{"formula": "hexagonal Co₂Al₅", "sg": "P6₃/mmc", "case": "Sb incorporated on the Al sublattice (next to 6 Al and 6 Co), 1 in 20", "xc": "hybrid DFT (HSE06)", "remark": "doubtful: the average over energy may be far from the value at the Fermi level itself, and can even change the other way", "density of states within about 0.4 eV of the Fermi level [states/eV per atom]": 0.239}
{"formula": "orthorhombic Fr₂CdSe₂", "sg": "Ibam", "case": "Ga incorporated on the Cd sublattice, 1 in 6", "xc": "DFT (r2SCAN)", "remark": "doubtful: the moment doesn't fit the electron count, so bands are partly filled on this k-mesh", "net spin moment of the cell [μB]": 0.889, "largest spin moment on one atom [μB]": 0.202}
{"formula": "Fe14CoSi", "sg": "Cmmm", "case": "neutral Fe vacancy (site 1 of 6), 32-atom cell, from the pure elements", "xc": "DFT (r2SCAN)", "formation energy [eV]": 2.25}
{"formula": "ZrIr₄Sn₆", "case": "(001) slab, about 10 Å thick (on the ordered crystal's own axes), with Ge for the outermost Sn", "xc": "hybrid DFT (HSE06)", "work function [eV]": 4.85}